We ran optB88-vdW on a neutral vacancy on the As sublattice (V_As) (site 2 of 5) in InGa4As5 in Cm (30-atom simulation cell, with respect to the elemental phases) (remark: doubtful: it includes the strain energy of another functional's geometry) and found that its ΔEf is 2.54 eV.